First-principles data

When an O atom (bonded to 2 Ga and 1 Zn; to 2 Ga and 2 Zn without the defect; 3.15 Å from the defect) at an O vacancy (charge +2; the missing O was bonded to 1 Ga and 3 Zn; nearest metals Zn at 2.0 Å, Zn at 2.0 Å, Ga at 2.2 Å, Zn at 2.8 Å and Ga at 3.0 Å) in a-InGaZnO (In:Ga:Zn = 1:3:6) is calculated with HSE06 on r2SCAN geometries (remark: such values missed their lab check; a learned potential made the glass; includes a lasting rearrangement of the glass), the quadrupole coupling C_Q of ¹⁷O is 4.50 MHz. We ran HSE06 on r2SCAN geometries on an O atom (bonded to 3 In; 2.14 Å from the defect) at interstitial H (charge +1; as a hydroxyl; nearest metals In at 2.5 Å, In at 2.7 Å, In at 2.9 Å, In at 3.0 Å and In at 3.1 Å) in amorphous In-Ga oxide (In:Ga = 3:1) (remark: such values missed their lab check; a learned potential made the glass) and found that its quadrupole coupling C_Q of ¹⁷O is 4.22 MHz. We ran DFT-r2SCAN on an O atom (bonded to 1 In and 2 Ga; 2.80 Å from the defect) at an O vacancy with two H 4.0 and 5.8 Å away (charge +2; as one H on metal and a hydroxyl; the missing O was bonded to 3 Ga; the metals nearest to the vacant site are Ga at 2.1 Å, Ga at 2.2 Å, Ga at 2.6 Å, Ga at 2.8 Å and Ga at 3.0 Å) in a-InGaO (In:Ga = 1:5) (remark: such values missed their lab check; a learned potential made the glass; includes a lasting rearrangement of the glass) and found that its quadrupole coupling C_Q of ¹⁷O is 6.01 MHz and its field-gradient asymmetry η is 0.34. When an O atom (bonded to 1 In and 2 Ga; to 1 In and 3 Ga without the defect; 3.82 Å from the defect) at interstitial H (charge -1; as a hydroxyl; nearest metals Ga at 2.4 Å, In at 2.5 Å, In at 2.6 Å, Ga at 2.6 Å and Ga at 2.8 Å) in a-InGaO (In:Ga = 1:1) is calculated with LAK on r2SCAN geometries (remark: such values missed their lab check; a learned potential made the glass; it may ionize in a larger cell; metals trap two of the electrons, and in HSE06 such forms are almost never as stable as charge +1; includes a lasting rearrangement of the glass), the quadrupole coupling C_Q of ¹⁷O is 4.83 MHz. When an O atom (bonded to 1 In and 2 Ga at 1.86 to 2.12 Å) in a-InGaZnO (In:Ga:Zn = 1:4:1) (no defects, quench #8) is calculated with r2SCAN with semicore states (remark: such values missed their lab check; a learned potential made the glass), the quadrupole coupling C_Q of ¹⁷O is 6.37 MHz. We ran DFT-r2SCAN on an O atom (bonded to 2 Ga; 3.50 Å from the defect) at an O vacancy (charge 0; the missing O was bonded to 2 Ga and 1 Zn; nearest metals Ga at 1.2 Å, Ga at 1.5 Å, Zn at 2.7 Å, Ga at 3.5 Å and Zn at 3.6 Å) in a-GaZnO (Ga:Zn = 2:1) (remark: such values missed their lab check; a learned potential made the glass; includes a lasting rearrangement of the glass) and found that its quadrupole coupling C_Q of ¹⁷O is -5.09 MHz and its field-gradient asymmetry η is 0.85. We ran LAK on r2SCAN geometries on an O atom (of a hydroxyl; neighbours Ga at 1.85 Å (which has 4 O), Ga at 1.93 Å (5 O); H at 1.021 Å; 1.02 Å from the defect) at interstitial H (charge +1; as a hydroxyl; nearest metals Ga at 2.3 Å, Ga at 2.3 Å, Ga at 2.5 Å, Ga at 2.5 Å and Ga at 3.1 Å) in non-crystalline Ga2O3 (remark: such values missed their lab check; a learned potential made the glass) and found that its quadrupole coupling C_Q of ¹⁷O is 5.73 MHz and its field-gradient asymmetry η is 0.56. We ran DFT-r2SCAN on an O atom (bonded to 3 Ga; 2.63 Å from the defect) at an O vacancy holding two H (charge +2; as one H on metal and a hydroxyl; the missing O was bonded to 3 Ga; nearest metals Ga at 1.6 Å, Ga at 2.6 Å, Ga at 3.0 Å, Ga at 3.3 Å and Ga at 3.3 Å) in a-GaZnO (Ga:Zn = 5:1) (remark: such values missed their lab check; a learned potential made the glass) and found that its quadrupole coupling C_Q of ¹⁷O is 5.46 MHz and its field-gradient asymmetry η is 0.30. We ran HSE06 on r2SCAN geometries on an O atom (bonded to 1 In, 1 Ga and 2 Zn; 3.41 Å from the defect) at an O vacancy with one H 2.2 Å away (charge -1; as H on metal; the missing O was bonded to 1 In, 1 Ga and 2 Zn; the metals nearest to the vacant site are Ga at 1.7 Å, Zn at 1.8 Å, Zn at 2.3 Å, In at 2.4 Å and Zn at 2.9 Å) in amorphous InGaZnO4 cooled from the melt at 3 K/ps (remark: such values missed their lab check; a learned potential made the glass; metals trap two of the electrons, and in HSE06 such forms are almost never as stable as charge +1) and found that its quadrupole coupling C_Q of ¹⁷O is 2.00 MHz. When an O atom (bonded to 1 In and 2 Ga; 3.31 Å from the defect) at an O vacancy holding one H (charge -1; as H on metal; the missing O was bonded to 1 Ga and 2 Zn; nearest metals Zn at 1.6 Å, Ga at 1.6 Å, Zn at 2.6 Å, Zn at 2.7 Å and Zn at 3.4 Å) in a-InGaZnO (In:Ga:Zn = 2:1:1) is calculated with LAK on r2SCAN geometries (remark: such values missed their lab check; a learned potential made the glass; it may ionize in a larger cell; metals trap two of the electrons, and in HSE06 such forms are almost never as stable as charge +1), the quadrupole coupling C_Q of ¹⁷O is 4.68 MHz. When an O atom (bonded to 4 In at 2.05 to 2.31 Å) in a-InGaZnO (In:Ga:Zn = 3:1:1) (no defects, quench #5) is calculated with r2SCAN with semicore states (remark: such values missed their lab check; a learned potential made the glass), the quadrupole coupling C_Q of ¹⁷O is 2.06 MHz. We ran DFT-r2SCAN on an O atom (bonded to 1 In and 2 Ga; 3.42 Å from the defect) at interstitial H (charge +1; as a hydroxyl; nearest metals Ga at 2.5 Å, Ga at 2.6 Å, Ga at 2.6 Å, Zn at 2.7 Å and In at 2.8 Å) in a-InGaZnO (In:Ga:Zn = 2:3:1) (remark: such values missed their lab check; a learned potential made the glass) and found that its quadrupole coupling C_Q of ¹⁷O is 4.48 MHz and its field-gradient asymmetry η is 0.57. We ran DFT-r2SCAN on an O atom (bonded to 3 Ga; 2.96 Å from the defect) at an O vacancy (charge 0; the missing O was bonded to 1 Ga and 2 Zn; nearest metals Ga at 1.5 Å, Zn at 1.6 Å, Zn at 1.7 Å, Zn at 3.5 Å and Zn at 3.6 Å) in amorphous Ga-Zn oxide (Ga:Zn = 1:1) (remark: such values missed their lab check; a learned potential made the glass) and found that its quadrupole coupling C_Q of ¹⁷O is 5.65 MHz and its field-gradient asymmetry η is 0.50. When an O atom (bonded to 3 In; to 4 In without the defect; 2.21 Å from the defect) at an O vacancy (charge +2; the missing O was bonded to 4 In; nearest metals In at 2.3 Å, In at 2.7 Å, In at 2.7 Å, In at 2.9 Å and In at 3.5 Å) in amorphous In-Zn oxide (In:Zn = 5:1) is calculated with HSE06 on r2SCAN geometries (remark: such values missed their lab check; a learned potential made the glass; includes a lasting rearrangement of the glass), the quadrupole coupling C_Q of ¹⁷O is 4.32 MHz. We ran HSE06 on r2SCAN geometries on an O atom (bonded to 1 Ga and 3 Zn; 3.10 Å from the defect) at an O vacancy (charge 0; the missing O was bonded to 4 Zn; nearest metals Zn at 1.5 Å, Zn at 1.8 Å, Zn at 1.9 Å, Zn at 2.5 Å and Zn at 3.3 Å) in a-GaZnO (Ga:Zn = 1:5) (remark: such values missed their lab check; a learned potential made the glass) and found that its quadrupole coupling C_Q of ¹⁷O is 3.81 MHz. We ran DFT-r2SCAN on an O atom (bonded to 2 In and 1 Zn; to 2 In and 2 Zn without the defect; 2.15 Å from the defect) at an O vacancy (charge +2; the missing O was bonded to 4 In; nearest metals In at 2.4 Å, In at 2.4 Å, In at 2.7 Å, In at 2.9 Å and Zn at 3.6 Å) in a-InZnO (In:Zn = 2:1) (remark: such values missed their lab check; a learned potential made the glass) and found that its quadrupole coupling C_Q of ¹⁷O is 5.04 MHz and its field-gradient asymmetry η is 0.48. We ran HSE06 on r2SCAN geometries on an O atom (bonded to 2 In and 2 Ga; to 1 In and 2 Ga without the defect; 2.49 Å from the defect) at an O vacancy holding one H (charge -1; as H on metal; the missing O was bonded to 2 In and 1 Ga; nearest metals In at 1.9 Å, In at 1.9 Å, Ga at 1.9 Å, In at 3.3 Å and Ga at 3.5 Å) in a-InGaO (In:Ga = 1:2) (remark: such values missed their lab check; a learned potential made the glass; metals trap two of the electrons, and in HSE06 such forms are almost never as stable as charge +1) and found that its quadrupole coupling C_Q of ¹⁷O is 1.72 MHz. When an O atom (bonded to 3 In and 1 Ga; 2.99 Å from the defect) at an O vacancy (charge 0; the missing O was bonded to 4 In; nearest metals In at 1.7 Å, In at 1.9 Å, In at 2.3 Å, In at 2.4 Å and Ga at 3.5 Å) in a-InGaO (In:Ga = 2:1) is calculated with LAK on r2SCAN geometries (remark: such values missed their lab check; a learned potential made the glass; it may ionize in a larger cell), the quadrupole coupling C_Q of ¹⁷O is 3.41 MHz. We ran LAK on r2SCAN geometries on an O atom (bonded to 1 In and 3 Zn; 2.81 Å from the defect) at an O vacancy holding one H (charge +1; as H on metal; the missing O was bonded to 4 Zn; nearest metals Zn at 1.8 Å, Zn at 1.8 Å, Zn at 2.0 Å, Zn at 2.4 Å and Zn at 3.1 Å) in a-InZnO (In:Zn = 1:2) (remark: such values missed their lab check; a learned potential made the glass) and found that its quadrupole coupling C_Q of ¹⁷O is 2.75 MHz. When an O atom (bonded to 3 In; to 4 In without the defect; 2.52 Å from the defect) at an O vacancy (charge +2; the missing O was bonded to 3 In; nearest metals In at 2.1 Å, In at 2.2 Å, In at 2.5 Å, In at 3.4 Å and In at 3.8 Å) in non-crystalline In2O3 is calculated with DFT-r2SCAN (remark: such values missed their lab check; a learned potential made the glass), the quadrupole coupling C_Q of ¹⁷O is 4.26 MHz and the field-gradient asymmetry η is 0.35. We ran HSE06 on r2SCAN geometries on an O atom (bonded to 3 Zn; to 4 Zn without the defect; 2.43 Å from the defect) at interstitial H (charge -1; as H on metal; nearest metals Zn at 1.6 Å, Zn at 1.7 Å, Ga at 2.5 Å, Zn at 2.9 Å and Zn at 2.9 Å) in a-GaZnO (Ga:Zn = 1:2) (remark: such values missed their lab check; a learned potential made the glass; usually not the lowest form at this charge; includes a lasting rearrangement of the glass; the sign means little, as η is near 1) and found that its quadrupole coupling C_Q of ¹⁷O is -3.11 MHz. When an O atom (bonded to 1 In, 1 Ga and 2 Zn; 2.35 Å from the defect) at an O vacancy holding one H (charge -1; as H on metal; the missing O was bonded to 3 In and 1 Zn; nearest metals In at 2.0 Å, In at 2.1 Å, Zn at 2.4 Å, Zn at 3.2 Å and Zn at 3.2 Å) in a-InGaZnO (In:Ga:Zn = 2:1:3) is calculated with HSE06 on r2SCAN geometries (remark: such values missed their lab check; a learned potential made the glass; it may ionize in a larger cell; metals trap two of the electrons, and in HSE06 such forms are almost never as stable as charge +1; includes a lasting rearrangement of the glass), the quadrupole coupling C_Q of ¹⁷O is -1.92 MHz. When an O atom (bonded to 1 In and 3 Zn; 2.93 Å from the defect) at interstitial H (charge +1; as a hydroxyl; nearest metals Zn at 2.4 Å, Zn at 2.5 Å, In at 2.6 Å, In at 2.7 Å and In at 2.7 Å) in a-InZnO (In:Zn = 1:3) is calculated with LAK on r2SCAN geometries (remark: such values missed their lab check; a learned potential made the glass), the quadrupole coupling C_Q of ¹⁷O is 3.17 MHz. We ran r2SCAN with semicore states on an O atom (bonded to 1 In, 2 Ga and 1 Zn at 1.84 to 2.33 Å) in a-InGaZnO (In:Ga:Zn = 1:2:1) (no defects, quench #8) (remark: such values missed their lab check; a learned potential made the glass) and found that its quadrupole coupling C_Q of ¹⁷O is -3.51 MHz. When an O atom (bonded to 3 In and 1 Ga; 3.19 Å from the defect) at interstitial H (charge -1; as a hydroxyl; nearest metals Ga at 2.4 Å, In at 2.7 Å, Ga at 2.8 Å, Ga at 3.0 Å and Ga at 3.0 Å) in amorphous In-Ga-Zn oxide (In:Ga:Zn = 3:2:1) is calculated with LAK on r2SCAN geometries (remark: such values missed their lab check; a learned potential made the glass; metals trap two of the electrons, and in HSE06 such forms are almost never as stable as charge +1), the quadrupole coupling C_Q of ¹⁷O is 1.01 MHz. When an O atom (bonded to 2 In and 1 Ga at 1.85 to 2.07 Å) in a-InGaZnO (In:Ga:Zn = 2:1:2) (no defects, quench #6) is calculated with LAK on r2SCAN geometries (remark: such values missed their lab check; a learned potential made the glass), the quadrupole coupling C_Q of ¹⁷O is 4.50 MHz. When an O atom (bonded to 2 In and 1 Zn; 3.79 Å from the defect) at interstitial H (charge +1; as a hydroxyl; nearest metals Ga at 2.5 Å, In at 2.6 Å, In at 2.6 Å, In at 2.9 Å and In at 3.1 Å) in a-InGaZnO (In:Ga:Zn = 5:1:3) is calculated with DFT-r2SCAN (remark: such values missed their lab check; a learned potential made the glass), the quadrupole coupling C_Q of ¹⁷O is 3.46 MHz and the field-gradient asymmetry η is 0.57. We ran HSE06 on r2SCAN geometries on an O atom (bonded to 1 In, 1 Ga and 2 Zn; 3.24 Å from the defect) at an O vacancy holding one H (charge -1; as H on metal; the missing O was bonded to 1 In, 1 Ga and 2 Zn; nearest metals Ga at 1.5 Å, Zn at 1.9 Å, In at 2.0 Å, Zn at 2.7 Å and Zn at 2.8 Å) in a-InGaZnO (In:Ga:Zn = 5:1:6) (remark: such values missed their lab check; a learned potential made the glass; it may ionize in a larger cell; metals trap two of the electrons, and in HSE06 such forms are almost never as stable as charge +1) and found that its quadrupole coupling C_Q of ¹⁷O is -3.51 MHz. When an O atom (bonded to 4 Zn; 3.09 Å from the defect) at an O vacancy with one H 2.2 Å away (charge -1; as H on metal; the missing O was bonded to 4 Zn; the metals nearest to the vacant site are Zn at 1.6 Å, Zn at 1.6 Å, Zn at 1.9 Å, Zn at 2.3 Å and Zn at 3.4 Å) in a-InZnO (In:Zn = 1:5) is calculated with LAK on r2SCAN geometries (remark: such values missed their lab check; a learned potential made the glass; it may ionize in a larger cell; metals trap two of the electrons, and in HSE06 such forms are almost never as stable as charge +1), the quadrupole coupling C_Q of ¹⁷O is 1.68 MHz. We ran r2SCAN with semicore states on an O atom (bonded to 1 In and 2 Ga at 1.87 to 2.09 Å) in a-InGaZnO (In:Ga:Zn = 1:3:2) (no defects, quench #8) (remark: such values missed their lab check; a learned potential made the glass) and found that its quadrupole coupling C_Q of ¹⁷O is 5.79 MHz.